DFT results

With HSE06 (partly with r2SCAN force constants) + T-matrix and Boltzmann transport, we obtain for interstitial P in 4H-SiC (space group P63mc) (4H polytype, charge +3, no free-carrier scattering, 1e20 defects/cm³) (remark: the same calculation in r2SCAN missed its lab check on dopants that give free carriers; the defect's scattering is probably a little low; from a small supercell, whose images affect the defect strongly) a lattice thermal conductivity perpendicular to the c axis at room temperature of 280 W m⁻¹ K⁻¹ and a lattice thermal conductivity along the c axis at room temperature of 238 W m⁻¹ K⁻¹.

With HSE06 (partly with r2SCAN force constants) + T-matrix and Boltzmann transport, we obtain for F on O's site in monoclinic ZrO2 (space group P21/c) (threefold O site, charge +1, no free-carrier scattering, averaged over directions) (remark: the same calculation in r2SCAN missed its lab check on dopants that give free carriers; the defect's scattering is probably a little low; the host's anharmonic force constants fit less well than usual) a lattice heat conductivity for 1 × 10¹⁷ defects per cubic centimetre at room temperature of 11.1 W m⁻¹ K⁻¹, a phononic thermal conductivity at room temperature with 1 × 10¹⁸ defects per cubic centimeter of 11.1 W m⁻¹ K⁻¹, a lattice heat conductivity for 1 × 10¹⁹ defects per cubic centimeter at room temperature of 11.1 W m⁻¹ K⁻¹, a phononic thermal conductivity at room temperature with 1 × 10²⁰ defects per cubic centimeter of 10.8 W m⁻¹ K⁻¹ and a k<sub>L</sub> (300 K, defect conc. 1e21 cm⁻³) of 9.06 W m⁻¹ K⁻¹.

Calculations on a Ge substitutional on In (Ge<sub>In</sub>) in zincblende InP (net charge +1 per defect, number density 1 x 10^20/cm^3, scattering by free charge carriers excluded) with r2SCAN + T-matrix and Boltzmann transport (remark: this method missed its lab check on dopants that give free carriers; the defect's scattering is probably a little low) yield a κ<sub>lat</sub> at room temperature with boundary scattering (L = 20 nm) of 3.99 W m⁻¹ K⁻¹, a κ<sub>lat</sub> at room temperature with boundary scattering (L = 100 nm) of 9.45 W m⁻¹ K⁻¹ and a κ<sub>lat</sub> at room temperature with boundary scattering (L = 1000 nm) of 21.3 W m⁻¹ K⁻¹.

With PBEsol (partly with r2SCAN force constants) + T-matrix and Boltzmann transport, we obtain for a Ti substitutional on Al (Ti<sub>Al</sub>) in zincblende AlAs (space group F-43m) (net charge +1 per defect, number density 1 x 10^20/cm^3, scattering by free charge carriers excluded) (remark: the same calculation in r2SCAN missed its lab check on dopants that give free carriers) a lattice thermal conductivity at room temperature with defect scattering from the mass difference only of 63.5 W m⁻¹ K⁻¹.

With PBEsol (partly with r2SCAN force constants) + T-matrix and Boltzmann transport, we obtain for In on C's site in C (space group Fd-3m) (charge -1, no free-carrier scattering, 1e20 defects/cm³) (remark: the same calculation in r2SCAN missed its lab check on dopants that give free carriers; from a small supercell, whose images affect the defect strongly) a lattice thermal conductivity at room temperature with defect scattering from the mass difference only of 532 W m⁻¹ K⁻¹ and a lattice thermal conductivity at room temperature with defect scattering from force-constant changes only of 870 W m⁻¹ K⁻¹.

With HSE06 (partly with r2SCAN force constants) + T-matrix and Boltzmann transport, we obtain for an Au substitutional on Mg (Au<sub>Mg</sub>) in MgO (space group Fm-3m) (net charge -1 per defect, number density 1 x 10^20/cm^3, scattering by free charge carriers excluded) (remark: the same calculation in r2SCAN missed its lab check on dopants that give free carriers; the defect's scattering is probably a little low; may not be converged in the phonon mesh) a κ<sub>lat</sub> at room temperature with boundary scattering (L = 20 nm) of 16.6 W m⁻¹ K⁻¹, a κ<sub>lat</sub> at room temperature with boundary scattering (L = 100 nm) of 25.5 W m⁻¹ K⁻¹ and a κ<sub>lat</sub> at room temperature with boundary scattering (L = 1000 nm) of 32.2 W m⁻¹ K⁻¹.

With PBEsol (partly with r2SCAN force constants) + T-matrix and Boltzmann transport, we obtain for a F substitutional on O (F<sub>O</sub>) in rutile SnO<sub>2</sub> (charge state +1, free-carrier scattering neglected, directionally averaged) (remark: the same calculation in r2SCAN missed its lab check on dopants that give free carriers; the defect's scattering is probably a little low) a lattice heat conductivity for 1 × 10¹⁷ defects per cubic centimetre at room temperature of 38.4 W m⁻¹ K⁻¹, a phononic thermal conductivity at room temperature with 1 × 10¹⁸ defects per cubic centimeter of 38.3 W m⁻¹ K⁻¹, a lattice heat conductivity for 1 × 10¹⁹ defects per cubic centimeter at room temperature of 38.0 W m⁻¹ K⁻¹, a phononic thermal conductivity at room temperature with 1 × 10²⁰ defects per cubic centimeter of 35.3 W m⁻¹ K⁻¹ and a k<sub>L</sub> (300 K, defect conc. 1e21 cm⁻³) of 23.7 W m⁻¹ K⁻¹.

Calculations on Zn on In's site in wurtzite InN (space group P63mc) (charge -1, no free-carrier scattering, 1e20 defects/cm³, averaged over directions) with HSE06 (partly with r2SCAN force constants) + T-matrix and Boltzmann transport (remark: the same calculation in r2SCAN missed its lab check on dopants that give free carriers; the defect's scattering is probably a little low) yield a lattice thermal conductivity at room temperature with defect scattering from force-constant changes only of 94.2 W m⁻¹ K⁻¹.

With PBEsol (partly with r2SCAN force constants) + T-matrix and Boltzmann transport, we obtain for interstitial Si in diamond-cubic Ge (space group Fd-3m) (neutral, 1e20 defects/cm³) (remark: the same calculation in r2SCAN missed its lab check; from a small supercell, whose images affect the defect strongly; the host's gap nearly or wholly closes in this functional) a κ<sub>lat</sub> at room temperature with boundary scattering (L = 20 nm) of 5.12 W m⁻¹ K⁻¹, a κ<sub>lat</sub> at room temperature with boundary scattering (L = 100 nm) of 8.76 W m⁻¹ K⁻¹ and a κ<sub>lat</sub> at room temperature with boundary scattering (L = 1000 nm) of 14.4 W m⁻¹ K⁻¹.

With r2SCAN + T-matrix and Boltzmann transport, we obtain for a H substitutional on N (H<sub>N</sub>) in zincblende BN (relaxed off-site H, interstitial–vacancy-like configuration, defect charge -2, excluding scattering by free electrons and holes) (remark: this method missed its lab check on dopants that give free carriers; the defect's scattering is probably a little low) a lattice heat conductivity for 1 × 10¹⁷ defects per cubic centimetre at room temperature of 813 W m⁻¹ K⁻¹, a phononic thermal conductivity at room temperature with 1 × 10¹⁸ defects per cubic centimeter of 798 W m⁻¹ K⁻¹, a lattice heat conductivity for 1 × 10¹⁹ defects per cubic centimeter at room temperature of 683 W m⁻¹ K⁻¹, a phononic thermal conductivity at room temperature with 1 × 10²⁰ defects per cubic centimeter of 358 W m⁻¹ K⁻¹ and a k<sub>L</sub> (300 K, defect conc. 1e21 cm⁻³) of 122 W m⁻¹ K⁻¹.

Calculations on Ca on In's site in ZnInGaO4 (space group R3m) (ordered model, charge -1, no free-carrier scattering, 1e20 defects/cm³, averaged over directions) with PBEsol (partly with r2SCAN force constants) + T-matrix and Boltzmann transport (remark: the same calculation in r2SCAN missed its lab check on dopants that give free carriers; the defect's scattering is probably a little low; the real, disordered material conducts heat much less well) yield a κ<sub>lat</sub> at room temperature with boundary scattering (L = 20 nm) of 5.18 W m⁻¹ K⁻¹, a κ<sub>lat</sub> at room temperature with boundary scattering (L = 100 nm) of 9.10 W m⁻¹ K⁻¹ and a κ<sub>lat</sub> at room temperature with boundary scattering (L = 1000 nm) of 15.3 W m⁻¹ K⁻¹.

Calculations on a Ta substitutional on Al (Ta<sub>Al</sub>) in corundum (Al<sub>2</sub>O<sub>3</sub>) (direction-averaged, q = +2, n<sub>def</sub> = 1e20 cm⁻³, carrier-phonon scattering not included) with r2SCAN + T-matrix and Boltzmann transport (remark: this method missed its lab check on dopants that give free carriers; the defect's scattering is probably a little low; may not be converged in the phonon mesh) yield a κ<sub>lat</sub> at room temperature with boundary scattering (L = 20 nm) of 10.5 W m⁻¹ K⁻¹, a κ<sub>lat</sub> at room temperature with boundary scattering (L = 100 nm) of 15.5 W m⁻¹ K⁻¹ and a κ<sub>lat</sub> at room temperature with boundary scattering (L = 1000 nm) of 21.1 W m⁻¹ K⁻¹.

With PBEsol (partly with r2SCAN force constants) + T-matrix and Boltzmann transport, we obtain for an As substitutional on O (As<sub>O</sub>) in monoclinic HfO<sub>2</sub> (space group P2<sub>1</sub>/c) (threefold O site, charge -1, As relaxed off the site, no free-carrier scattering, 1e20 defects/cm³, axes a < b < c) (remark: the same calculation in r2SCAN missed its lab check on dopants that give free carriers; the defect's scattering is probably a little low; the host's anharmonic force constants fit less well than usual) a κ<sub>L</sub> along a at room temperature of 9.58 W m⁻¹ K⁻¹, a b-axis lattice thermal conductivity κ<sub>lat</sub> at room temperature of 10.6 W m⁻¹ K⁻¹ and a κ<sub>ph</sub> (⊥ ab, T = 300 K) of 8.43 W m⁻¹ K⁻¹.

Calculations on Si on In's site in zinc-blende InAs (space group F-43m) (charge +1, no free-carrier scattering, 1e20 defects/cm³) with PBEsol (partly with r2SCAN force constants) + T-matrix and Boltzmann transport (remark: the same calculation in r2SCAN missed its lab check on dopants that give free carriers; the defect's scattering is probably a little low; the host's gap nearly or wholly closes in this functional) yield a κ<sub>lat</sub> at room temperature with boundary scattering (L = 20 nm) of 2.65 W m⁻¹ K⁻¹, a κ<sub>lat</sub> at room temperature with boundary scattering (L = 100 nm) of 5.22 W m⁻¹ K⁻¹ and a κ<sub>lat</sub> at room temperature with boundary scattering (L = 1000 nm) of 9.87 W m⁻¹ K⁻¹.

Calculations on a Si substitutional on As (Si<sub>As</sub>) in zincblende GaAs (space group F-43m) (net charge -1 per defect, number density 1 x 10^20/cm^3, scattering by free charge carriers excluded) with r2SCAN + T-matrix and Boltzmann transport (remark: this method missed its lab check on dopants that give free carriers; the defect's scattering is probably a little low) yield a lattice thermal conductivity at room temperature with defect scattering from force-constant changes only of 40.1 W m⁻¹ K⁻¹.

With PBEsol (partly with r2SCAN force constants) + T-matrix and Boltzmann transport, we obtain for interstitial Mg (Mg<sub>i</sub>) in β-Si<sub>3</sub>N<sub>4</sub> (space group P6<sub>3</sub>/m) (net charge +2 per defect, number density 1 x 10^20/cm^3, scattering by free charge carriers excluded) (remark: the same calculation in r2SCAN missed its lab check on dopants that give free carriers; the defect's scattering is probably a little low; this method makes the pure crystal's conductivity far too high; rough, as an atom is too loosely held to be harmonic) a lattice thermal conductivity perpendicular to the c axis at room temperature of 83.2 W m⁻¹ K⁻¹ and a lattice thermal conductivity along the c axis at room temperature of 184 W m⁻¹ K⁻¹.